Formula, Symmetry, Case, Method, Remark, Highest-frequency Γ mode without LO–TO splitting [cm-1]
Na2AgBr3, Immm, on the lattice of Na2AgCl3, r2SCAN, without LO-TO splitting, 228